Simulation summary

alpha-GeTe (R3m) by HSE06 => theoretical Eg (direct) 0.97 eV, theoretical band-gap energy (incl. SOC) 0.63 eV [measured: optical gap 0.8 eV (crystalline, approximate absorption edge, probably Burstein-shifted above the true gap)]
orthorhombic SrPdIn2 (Cmcm), neutral strontium-site vacancy by r2SCAN => net moment change per monovacancy (ΔM_vac) 0.00 Bohr magnetons
pyrite-type ZnSe2 (Pa-3), (100) surface by r2SCAN => valence band maximum below the vacuum level 5.18 eV
triclinic Ag16Cu8ReP7Se32 (P1) by r2SCAN => magnetization M 0.00 Bohr magnetons per atom
monoclinic Sc11W12SbO48 (P2/m) by r2SCAN+U => V/N 11.8 Å³/atom
orthorhombic Cu2GeSeS2 (Imm2) by the study of doping limits (r2SCAN+rVV10, against HSE06's band edges) => n-type doping limit (E_CBM − EF) -0.10 eV, lowest Fermi level attainable by p-type doping, referenced to the VBM -0.51 eV, max(n-type doping limit below CBM, p-type doping limit above VBM) -0.10 eV
triclinic Cs2PSe5 (P-1) by HSE06 => theoretical electronic band gap 2.33 eV
orthorhombic Ca2Zn5Si (Cmcm), (110) slab by r2SCAN => work function Φ 3.04 eV
orthorhombic Au2SiTeS2 (Fmmm) by r2SCAN+rVV10 => ΔEf -0.16 eV atom⁻¹
Ag7Ga5 (C2/m) by PBEsol => bulk elastic modulus 97 GPa
orthorhombic TmPdSn (Pnma) by r2SCAN => shear elastic modulus 40 GPa, Young's modulus of elasticity 106 GPa
ZrTi2Ga4 (I4/mmm) by r2SCAN => crystal density 6.68 g/cm3, E_compound − E_competing phases -6 meV atom⁻¹, energy of cohesion 4.36 eV atom⁻¹, electronic density of states at the Fermi level N(EF) 0.62 per eV per atom